Calculated properties

uncovered (110) face of molybdenum, surface Mo atom (bonded to H and 10 Mo, and to C of the adsorbate; 0.1 Å above the adsorbate-free surface's top heavy atom) beside intact adsorbed AlHMe2, coverage 0.89 × 10¹⁴ cm⁻²
functional: PBEsol ΔSCF on r2SCAN+rVV10 geometries
remark: its lab check passed, but had no case like this; partly dissociated, with a bond stretched by over 18%; at best metastable, as a reacted form is lower
core-level Mo 3d5/2 binding energy (from the Fermi level, calibrated to one measured line): 227.76 eV
core-level Mo 3d5/2 binding-energy shift (relative to the substrate's own line): -0.14 eV

fifth intermediate in the aqueous cleavage of the Si-N bond of Si(NHSiH3)F2-NHSiH3 (a cluster model of silicon nitride) by HF with HCl, 3 further explicit waters, etchant at 1 mol/L, its parts already together, associative path; at this point: adduct
functional: B3LYP-D4/C-PCM
Si-N distance (bond to the leaving group): 1.952 Å
Si-O distance (new bond): 1.752 Å
angle between the new bond and the bond to the leaving group: 90 degrees